{"formula": "tetragonal FeTi4S4", "sg": "I4/m, no. 87", "xc": "PET-OMat-S (machine-learned potential)", "shear modulus (VRH average) [GPa]": 63.10, "aggregate Young's modulus Y (VRH) [GPa]": 158.7, "single-crystal elastic constant C11 [GPa]": 173.0, "single-crystal elastic constant C12 [GPa]": 86.50, "single-crystal elastic constant C13 [GPa]": 68.71, "single-crystal elastic constant C33 [GPa]": 188.8}
{"formula": "tetragonal Ir2BaBAs", "sg": "I4mm, no. 107", "xc": "PET-OMat-S (machine-learned potential)", "shear modulus (VRH average) [GPa]": 50.50, "aggregate Young's modulus Y (VRH) [GPa]": 125.5, "single-crystal elastic constant C11 [GPa]": 223.6, "single-crystal elastic constant C12 [GPa]": 79.85, "single-crystal elastic constant C13 [GPa]": 40.66, "single-crystal elastic constant C33 [GPa]": 77.22}
{"formula": "rhombohedral AlZnCuBa", "sg": "R3m, no. 160", "xc": "SevenNet-0 (machine-learned potential)", "shear modulus (VRH average) [GPa]": 16.21, "aggregate Young's modulus Y (VRH) [GPa]": 43.05, "single-crystal elastic constant C11 [GPa]": 75.25, "single-crystal elastic constant C12 [GPa]": 34.96, "single-crystal elastic constant C13 [GPa]": 26.04, "single-crystal elastic constant C33 [GPa]": 57.34}
{"formula": "tetragonal Ag2RhZr", "sg": "I4/mmm, no. 139", "xc": "SevenNet-l3i5 (machine-learned potential)", "shear modulus (VRH average) [GPa]": 29.08, "aggregate Young's modulus Y (VRH) [GPa]": 80.91, "single-crystal elastic constant C11 [GPa]": 160.7, "single-crystal elastic constant C12 [GPa]": 147.5, "single-crystal elastic constant C13 [GPa]": 91.27, "single-crystal elastic constant C33 [GPa]": 151.2}
{"formula": "Cd2HgZnSe4", "sg": "Cm", "xc": "GGA-PBEsol", "shear modulus (VRH average) [GPa]": 17.38, "aggregate Young's modulus Y (VRH) [GPa]": 47.12, "Poisson's ratio (Voigt–Reuss–Hill average)": 0.356, "polycrystalline longitudinal sound velocity [km s⁻¹]": 3.519, "aggregate shear-wave velocity V_S [km s⁻¹]": 1.666, "elastic Debye temperature θ_D [K]": 186.6}
{"formula": "PtS", "sg": "P42/mmc", "xc": "r²SCAN", "shear modulus (VRH average) [GPa]": 35.59, "aggregate Young's modulus Y (VRH) [GPa]": 98.70, "single-crystal elastic constant C11 [GPa]": 214.8, "single-crystal elastic constant C12 [GPa]": 58.33, "single-crystal elastic constant C13 [GPa]": 128.2, "single-crystal elastic constant C33 [GPa]": 322.9}
{"formula": "chalcopyrite InCuTe2", "observed": "Young's modulus 64 GPa (chalcopyrite, ultrasound)", "xc": "GGA-PBEsol", "shear modulus (VRH average) [GPa]": 20.83, "aggregate Young's modulus Y (VRH) [GPa]": 54.98, "single-crystal elastic constant C11 [GPa]": 68.42, "single-crystal elastic constant C12 [GPa]": 42.70, "single-crystal elastic constant C13 [GPa]": 42.08, "single-crystal elastic constant C33 [GPa]": 67.71}
{"formula": "orthorhombic Pb2SnSiO8", "sg": "Cmmm, no. 65", "xc": "GGA-PBEsol", "shear modulus (VRH average) [GPa]": 70.35, "aggregate Young's modulus Y (VRH) [GPa]": 186.3, "Poisson's ratio (Voigt–Reuss–Hill average)": 0.324, "polycrystalline longitudinal sound velocity [km s⁻¹]": 5.817, "aggregate shear-wave velocity V_S [km s⁻¹]": 2.968, "elastic Debye temperature θ_D [K]": 433.2}
{"formula": "rhombohedral Cu4Ru", "sg": "R-3m, no. 166", "xc": "MACE-MPA-0 (machine-learned potential)", "shear modulus (VRH average) [GPa]": 57.37, "aggregate Young's modulus Y (VRH) [GPa]": 153.1, "single-crystal elastic constant C11 [GPa]": 256.7, "single-crystal elastic constant C12 [GPa]": 123.9, "single-crystal elastic constant C13 [GPa]": 93.11, "single-crystal elastic constant C33 [GPa]": 257.0}
{"formula": "monoclinic CaAg2SiSSe3", "sg": "Cm, no. 8", "xc": "PET-OMat-S (machine-learned potential)", "shear modulus (VRH average) [GPa]": 9.98, "aggregate Young's modulus Y (VRH) [GPa]": 27.72, "Poisson's ratio (Voigt–Reuss–Hill average)": 0.388, "polycrystalline longitudinal sound velocity [km s⁻¹]": 3.528, "aggregate shear-wave velocity V_S [km s⁻¹]": 1.508, "elastic Debye temperature θ_D [K]": 171.0}
{"formula": "tetragonal Zn3HfCd2", "sg": "P4/mmm, no. 123", "xc": "PET-OMAD-S (machine-learned potential)", "shear modulus (VRH average) [GPa]": 22.58, "aggregate Young's modulus Y (VRH) [GPa]": 62.16, "single-crystal elastic constant C11 [GPa]": 101.5, "single-crystal elastic constant C12 [GPa]": 75.22, "single-crystal elastic constant C13 [GPa]": 76.83, "single-crystal elastic constant C33 [GPa]": 94.74}
{"formula": "monoclinic SnPbSSe", "sg": "P2/m, no. 10", "xc": "GGA-PBEsol", "shear modulus (VRH average) [GPa]": 32.09, "aggregate Young's modulus Y (VRH) [GPa]": 81.11, "Poisson's ratio (Voigt–Reuss–Hill average)": 0.264, "polycrystalline longitudinal sound velocity [km s⁻¹]": 3.785, "aggregate shear-wave velocity V_S [km s⁻¹]": 2.144, "elastic Debye temperature θ_D [K]": 239.7}
{"formula": "monoclinic Zn3Sb6SeS2", "sg": "Cm, no. 8", "xc": "rVV10", "remark": "doubtful: it relaxed to a cell whose proportions differ from the given one's by over 8%", "shear modulus (VRH average) [GPa]": 15.57, "aggregate Young's modulus Y (VRH) [GPa]": 40.31, "maximum zone-centre phonon frequency ω_max of the modelled cell [1/cm]": 295.6, "enthalpy of mixing ΔH_mix from the R3m end members ZnSb2Se and ZnSb2S [meV/atom]": -1.108, "Poisson's ratio (Voigt–Reuss–Hill average)": 0.295}
{"formula": "monoclinic In2BaO4", "sg": "P2_1/m, no. 11", "xc": "MACE-MPA-0 (machine-learned potential)", "shear modulus (VRH average) [GPa]": 36.84, "aggregate Young's modulus Y (VRH) [GPa]": 97.22, "Poisson's ratio (Voigt–Reuss–Hill average)": 0.320, "polycrystalline longitudinal sound velocity [km s⁻¹]": 4.712, "aggregate shear-wave velocity V_S [km s⁻¹]": 2.426, "elastic Debye temperature θ_D [K]": 318.8}
{"formula": "tetragonal Au5Sc", "sg": "P4/mmm, no. 123", "xc": "PET-OMAD-S (machine-learned potential)", "shear modulus (VRH average) [GPa]": 31.16, "aggregate Young's modulus Y (VRH) [GPa]": 87.09, "single-crystal elastic constant C11 [GPa]": 148.0, "single-crystal elastic constant C12 [GPa]": 135.6, "single-crystal elastic constant C13 [GPa]": 125.6, "single-crystal elastic constant C33 [GPa]": 224.5}
{"formula": "hexagonal PdLaSi", "sg": "P6_3/mmc, no. 194", "xc": "PET-MAD-S 1.6 (machine-learned potential)", "shear modulus (VRH average) [GPa]": 25.55, "aggregate Young's modulus Y (VRH) [GPa]": 69.42, "single-crystal elastic constant C11 [GPa]": 138.9, "single-crystal elastic constant C12 [GPa]": 98.52, "single-crystal elastic constant C13 [GPa]": 52.44, "single-crystal elastic constant C33 [GPa]": 92.03}
{"formula": "L12 CuPd3", "xc": "MACE-MPA-0 (machine-learned potential)", "shear modulus (VRH average) [GPa]": 54.92, "aggregate Young's modulus Y (VRH) [GPa]": 147.3, "single-crystal elastic constant C11 [GPa]": 195.4, "single-crystal elastic constant C12 [GPa]": 134.4, "single-crystal elastic constant C44 [GPa]": 81.45, "Poisson's ratio (Voigt–Reuss–Hill average)": 0.341}
{"formula": "Y3Au2Ag", "sg": "P4/mmm", "xc": "PET-MAD-S 1.6 (machine-learned potential)", "shear modulus (VRH average) [GPa]": 29.63, "aggregate Young's modulus Y (VRH) [GPa]": 78.54, "single-crystal elastic constant C11 [GPa]": 113.5, "single-crystal elastic constant C12 [GPa]": 56.47, "single-crystal elastic constant C13 [GPa]": 56.10, "single-crystal elastic constant C33 [GPa]": 110.0}
{"formula": "trigonal Ag2SrTe2", "sg": "P-3m1, no. 164", "xc": "HSE", "remark": "doubtful: the cell is unstable against strain in DFT", "shear modulus (VRH average) [GPa]": 9.49, "aggregate Young's modulus Y (VRH) [GPa]": 26.44, "single-crystal elastic constant C11 [GPa]": 67.32, "single-crystal elastic constant C12 [GPa]": 29.71, "single-crystal elastic constant C13 [GPa]": 27.93, "single-crystal elastic constant C33 [GPa]": 64.68}
{"formula": "monoclinic Mg2Si2PSb3", "sg": "C2, no. 5", "xc": "MACE-MPA-0 (machine-learned potential)", "shear modulus (VRH average) [GPa]": 16.60, "aggregate Young's modulus Y (VRH) [GPa]": 44.93, "Poisson's ratio (Voigt–Reuss–Hill average)": 0.353, "polycrystalline longitudinal sound velocity [km s⁻¹]": 4.422, "aggregate shear-wave velocity V_S [km s⁻¹]": 2.106, "elastic Debye temperature θ_D [K]": 232.8}
{"formula": "monoclinic WSr2O5", "sg": "C2/c, no. 15", "xc": "PET-OMAD-S (machine-learned potential)", "shear modulus (VRH average) [GPa]": 52.73, "aggregate Young's modulus Y (VRH) [GPa]": 131.8, "Poisson's ratio (Voigt–Reuss–Hill average)": 0.249, "polycrystalline longitudinal sound velocity [km s⁻¹]": 5.006, "aggregate shear-wave velocity V_S [km s⁻¹]": 2.892, "elastic Debye temperature θ_D [K]": 392.4}
{"formula": "Ca3AsBrCl2", "sg": "P4/mmm", "xc": "PET-OMAD-S (machine-learned potential)", "shear modulus (VRH average) [GPa]": 25.63, "aggregate Young's modulus Y (VRH) [GPa]": 63.09, "single-crystal elastic constant C11 [GPa]": 91.38, "single-crystal elastic constant C12 [GPa]": 10.61, "single-crystal elastic constant C13 [GPa]": 12.67, "single-crystal elastic constant C33 [GPa]": 96.95}
{"formula": "In5GaP6", "sg": "P-4m2", "xc": "PET-MAD-S 1.6 (machine-learned potential)", "shear modulus (VRH average) [GPa]": 33.13, "aggregate Young's modulus Y (VRH) [GPa]": 85.21, "single-crystal elastic constant C11 [GPa]": 117.5, "single-crystal elastic constant C12 [GPa]": 28.17, "single-crystal elastic constant C13 [GPa]": 52.42, "single-crystal elastic constant C33 [GPa]": 96.42}
{"formula": "hexagonal ZnZrHf", "sg": "P6_3/mmc, no. 194", "xc": "PET-OMat-S (machine-learned potential)", "shear modulus (VRH average) [GPa]": 41.07, "aggregate Young's modulus Y (VRH) [GPa]": 107.6, "single-crystal elastic constant C11 [GPa]": 154.8, "single-crystal elastic constant C12 [GPa]": 92.80, "single-crystal elastic constant C13 [GPa]": 54.18, "single-crystal elastic constant C33 [GPa]": 145.5}
{"formula": "monoclinic Sn3CdPb2Se6", "sg": "C2/m, no. 12", "xc": "GGA-PBEsol", "shear modulus (VRH average) [GPa]": 26.46, "aggregate Young's modulus Y (VRH) [GPa]": 67.97, "Poisson's ratio (Voigt–Reuss–Hill average)": 0.285, "polycrystalline longitudinal sound velocity [km s⁻¹]": 3.521, "aggregate shear-wave velocity V_S [km s⁻¹]": 1.932}
{"formula": "rhombohedral RuKF6", "sg": "R-3, no. 148", "xc": "SevenNet-l3i5 (machine-learned potential)", "shear modulus (VRH average) [GPa]": 5.04, "aggregate Young's modulus Y (VRH) [GPa]": 11.68, "single-crystal elastic constant C11 [GPa]": 11.57, "single-crystal elastic constant C12 [GPa]": -0.63, "single-crystal elastic constant C13 [GPa]": 4.70, "single-crystal elastic constant C33 [GPa]": 13.41}
{"formula": "rhombohedral GaNaSe2", "sg": "R-3m, no. 166", "xc": "PET-OMAD-S (machine-learned potential)", "shear modulus (VRH average) [GPa]": 24.30, "aggregate Young's modulus Y (VRH) [GPa]": 61.96, "single-crystal elastic constant C11 [GPa]": 87.27, "single-crystal elastic constant C12 [GPa]": 42.57, "single-crystal elastic constant C13 [GPa]": 21.53, "single-crystal elastic constant C33 [GPa]": 73.44}
{"formula": "orthorhombic AlKSeTe", "sg": "I2_12_12_1, no. 24", "xc": "PET-MAD-S 1.6 (machine-learned potential)", "shear modulus (VRH average) [GPa]": 9.74, "aggregate Young's modulus Y (VRH) [GPa]": 25.80, "Poisson's ratio (Voigt–Reuss–Hill average)": 0.324, "polycrystalline longitudinal sound velocity [km s⁻¹]": 3.293, "aggregate shear-wave velocity V_S [km s⁻¹]": 1.681, "elastic Debye temperature θ_D [K]": 175.1}
{"formula": "tetragonal Ag3IrSc4", "sg": "P4/mmm, no. 123", "xc": "PET-OMat-S (machine-learned potential)", "shear modulus (VRH average) [GPa]": 33.66, "aggregate Young's modulus Y (VRH) [GPa]": 90.12, "single-crystal elastic constant C11 [GPa]": 120.4, "single-crystal elastic constant C12 [GPa]": 81.38, "single-crystal elastic constant C13 [GPa]": 80.14, "single-crystal elastic constant C33 [GPa]": 114.7}
{"formula": "Mg3Ni2Cu", "sg": "Cmmm", "xc": "PET-OMat-S (machine-learned potential)", "shear modulus (VRH average) [GPa]": 26.52, "aggregate Young's modulus Y (VRH) [GPa]": 71.97, "Poisson's ratio (Voigt–Reuss–Hill average)": 0.357, "polycrystalline longitudinal sound velocity [km s⁻¹]": 4.958, "aggregate shear-wave velocity V_S [km s⁻¹]": 2.338, "elastic Debye temperature θ_D [K]": 321.4}
{"formula": "rhombohedral Mg3BaC4N8", "sg": "R-3m, no. 166", "xc": "PET-OMAD-S (machine-learned potential)", "shear modulus (VRH average) [GPa]": 28.35, "aggregate Young's modulus Y (VRH) [GPa]": 75.89, "single-crystal elastic constant C11 [GPa]": 112.9, "single-crystal elastic constant C12 [GPa]": 37.66, "single-crystal elastic constant C13 [GPa]": 52.94, "single-crystal elastic constant C33 [GPa]": 241.9}
{"formula": "tetragonal AlCuLaSi2", "sg": "I4mm, no. 107", "xc": "PET-OMat-S (machine-learned potential)", "shear modulus (VRH average) [GPa]": 37.77, "aggregate Young's modulus Y (VRH) [GPa]": 98.96, "single-crystal elastic constant C11 [GPa]": 115.5, "single-crystal elastic constant C12 [GPa]": 68.82, "single-crystal elastic constant C13 [GPa]": 70.42, "single-crystal elastic constant C33 [GPa]": 134.4}